DFT results

When gaseous Ge(hmds)2⁻ (doublet, anion of: bis(bis(trimethylsilyl)amido)germanium) is calculated with ωB97X-D3(BJ), the ZPE is 12.507 eV.

We ran ωB97X-D3(BJ) on gaseous SiH2(PH3)⁻ (doublet, in loosely held pieces, anion of: dihydrido(phosphine)silicon) and found that its ZPE is 0.994 eV, its lowest normal-mode frequency (harmonic) is 56 cm^-1 and its maximum harmonic vibrational wavenumber is 2460 cm^-1.

We ran ωB97X-D3(BJ) on gaseous AsCl2(hmds) (name: (bis(trimethylsilyl)amino)dichloroarsine) and found that its ZPE is 6.394 eV.

When gaseous TaO(OH)(OtBu)2⁺ (doublet, cation of: bis(tert-butoxo)(hydroxo)oxotantalum) is calculated with ωB97X-D3(BJ), the ZPE is 7.288 eV.